oxygen vacancy near the a-HfO$_{2}$/a-SiO$_{2}$ interface, 0.3 Å into the amorphous HfO2 from interface 1, total charge 0, reaction: the O vacancy + H2 → 2 H on its cations
functional: r2SCAN+rVV10
remark: one path at one site in one model; the H2 is bound to the site; the reactants have a lower arrangement; not checked against measurements
energy of the initial state relative to the neutral site alone and H2 in the gas: 0.42 eV

ordinary Si–O bond in the vicinity of the interface of amorphous SiO$_{2}$ on amorphous InGaZnO$_{4}$, 0.1 Å into the amorphous InGaZnO4 from interface 2, total charge 0, reaction: Si-O + H2 → Si-H + H-O
functional: HISS
remark: one path at one site in one model; an end point may not be fully relaxed; the path dips below its start; not checked against measurements
energy of the initial state relative to the neutral site alone and H2 in the gas: 0.26 eV

oxygen vacancy near the interface between Al$_{2}$O$_{3}$ and Ga-terminated GaAs(001), 0.1 Å into the amorphous Al2O3 from interface 1, the upper cation-terminated (001) face of GaAs against Al2O3, total charge 0, reaction: the O vacancy + H2 → 2 H on its cations
functional: RPBE
remark: one path at one site in one model; not checked against measurements
energy of the initial state relative to the neutral site alone and H2 in the gas: 0.97 eV
energy of the transition state relative to the neutral site alone and H2 in the gas: 1.40 eV
energy of the final state relative to the neutral site alone and H2 in the gas: 0.17 eV

O vacancy near the interface of HfO$_{2}$/SiO$_{2}$ on Si(001), 1.1 Å into the amorphous HfO2 from interface 2, the first interface of SiO2 with HfO2, total charge 0, reaction: the O vacancy + H2 → 2 H on its cations
functional: HISS
remark: one path at one site in one model; the start was held apart, and is no minimum; the H2 is bound to the site; not checked against measurements
energy of the initial state relative to the neutral site alone and H2 in the gas: 0.84 eV

ordinary Al–O bond in the vicinity of the interface of amorphous Al$_{2}$O$_{3}$ on amorphous InGaZn$_{4}$O$_{7}$, 0.9 Å into the amorphous Al2O3 from interface 1, total charge 0, reaction: Al-O + H2 → Al-H + H-O
functional: r2SCAN+rVV10
remark: one path at one site in one model; the reactants have a lower arrangement; not checked against measurements
energy of the initial state relative to the neutral site alone and H2 in the gas: 0.94 eV

O vacancy near the interface of nitrided SiO2 on Si(001), 1.1 Å into the Si from interface 1, total charge 0, reaction: Si-Si + H2 → Si-H + H-Si
functional: HSE06 hybrid DFT
remark: one path at one site in one model; not checked against measurements
energy of the initial state relative to the neutral site alone and H2 in the gas: 0.61 eV
energy of the transition state relative to the neutral site alone and H2 in the gas: 2.49 eV
energy of the final state relative to the neutral site alone and H2 in the gas: 0.77 eV

oxygen vacancy near the a-HfO$_{2}$/a-In$_{3}$GaZn$_{2}$O$_{8}$ interface, 6.3 Å into the amorphous In3GaZn2O8 from interface 2, total charge 0, reaction: the O vacancy + H2 → 2 H on its cations
functional: HISS
remark: one path at one site in one model; may include a change elsewhere in the stack; not checked against measurements
energy of the initial state relative to the neutral site alone and H2 in the gas: 0.38 eV
energy of the transition state relative to the neutral site alone and H2 in the gas: 1.13 eV
energy of the final state relative to the neutral site alone and H2 in the gas: -0.16 eV

a regular Si-N bond near the interface of nitrided SiO2 on the polar faces of 4H-SiC, 0.3 Å into the amorphous SiO2 from interface 1, the Si face, (0001), of 4H-SiC against nitrided SiO2, total charge 0, reaction: Si-N + H2 → Si-H + H-N
functional: RPBE
remark: one path at one site in one model; not checked against measurements
energy of the initial state relative to the neutral site alone and H2 in the gas: 0.99 eV
energy of the final state relative to the neutral site alone and H2 in the gas: 1.74 eV

vacant O site near the interface of SiO$_{2}$ on the (001) surface of Si$_{0.75}$Ge$_{0.25}$ strained to Si, 0.1 Å into the amorphous SiO2 from interface 1, total charge 0, reaction: Si-Si + H2 → Si-H + H-Si
functional: HISS
remark: one path at one site in one model; not checked against measurements
energy of the initial state relative to the neutral site alone and H2 in the gas: 0.27 eV
energy of the transition state relative to the neutral site alone and H2 in the gas: 2.57 eV
energy of the final state relative to the neutral site alone and H2 in the gas: -0.49 eV

oxygen vacancy near the a-Al$_{2}$O$_{3}$/β-Ga$_{2}$O$_{3}$(-201) interface, 1.1 Å into the amorphous Al2O3 from interface 1, total charge 0, reaction: the O vacancy + H2 → 2 H on its cations
functional: HSE06 hybrid DFT
remark: one path at one site in one model; not checked against measurements
energy of the initial state relative to the neutral site alone and H2 in the gas: 1.45 eV
energy of the transition state relative to the neutral site alone and H2 in the gas: 1.86 eV
energy of the final state relative to the neutral site alone and H2 in the gas: -0.70 eV

a regular Zn-O bond near the interface of amorphous HfO2 on amorphous InGa3Zn2O8, 0.2 Å into the amorphous InGa3Zn2O8 from interface 2, total charge 0, reaction: Zn-O + H2 → Zn-H + H-O
functional: r2SCAN+rVV10
remark: one path at one site in one model; not checked against measurements
energy of the initial state relative to the neutral site alone and H2 in the gas: 1.28 eV
energy of the transition state relative to the neutral site alone and H2 in the gas: 1.40 eV
energy of the final state relative to the neutral site alone and H2 in the gas: 0.67 eV

O vacancy near the interface between amorphous Al$_{2}$O$_{3}$ and bixbyite In$_{2}$O$_{3}$(001), Al$_{2}$O$_{3}$ on top, 0.1 Å into the bixbyite In2O3 from interface 2, total charge 0, reaction: the O vacancy + H2 → 2 H on its cations
functional: r2SCAN+rVV10
remark: one path at one site in one model; may include a change elsewhere in the stack; not checked against measurements
energy of the initial state relative to the neutral site alone and H2 in the gas: 0.82 eV
energy of the final state relative to the neutral site alone and H2 in the gas: 0.07 eV

oxygen vacancy near the a-Al$_{2}$O$_{3}$/a-InGa$_{3}$Zn$_{2}$O$_{8}$ interface, 6.7 Å into the amorphous InGa3Zn2O8 from interface 2, total charge 0, reaction: the O vacancy + H2 → 2 H on its cations
functional: HSE06 hybrid DFT
remark: one path at one site in one model; not checked against measurements
energy of the initial state relative to the neutral site alone and H2 in the gas: 0.62 eV
energy of the transition state relative to the neutral site alone and H2 in the gas: 1.84 eV
energy of the final state relative to the neutral site alone and H2 in the gas: 0.96 eV

V_O near the Si$_{4}$O$_{5}$N$_{2}$/Si(001) interface, 0.8 Å into the amorphous Si4O5N2 from interface 1, total charge 0, reaction: among the atoms of Si-Si + H2, a step that breaks H-H and forms Si-H and Si-H
functional: RPBE
remark: one path at one site in one model; not checked against measurements
energy of the initial state relative to the neutral site alone and H2 in the gas: 0.76 eV
energy of the final state relative to the neutral site alone and H2 in the gas: -1.10 eV

V_S near the h-BN/1L-MoS$_{2}$ interface, 1.5 Å into the monolayer MoS2 from interface 1, total charge 0, reaction: the S vacancy + H2 → 2 H on its cations
functional: HISS
remark: one path at one site in one model; may include a change elsewhere in the stack; a lower spin state wasn't relaxed; not checked against measurements
energy of the initial state relative to the neutral site alone and H2 in the gas: 0.46 eV
energy of the transition state relative to the neutral site alone and H2 in the gas: 0.56 eV
energy of the final state relative to the neutral site alone and H2 in the gas: -0.37 eV

an O vacancy near the interface of amorphous ZrO2 on amorphous SiO2, 5.4 Å into the amorphous SiO2 from interface 1, total charge 0, reaction: Si-Si + H2 → Si-H + H-Si
functional: HISS
remark: one path at one site in one model; may include a change elsewhere in the stack; not checked against measurements
energy of the initial state relative to the neutral site alone and H2 in the gas: 0.46 eV
energy of the transition state relative to the neutral site alone and H2 in the gas: 3.10 eV
energy of the final state relative to the neutral site alone and H2 in the gas: 0.37 eV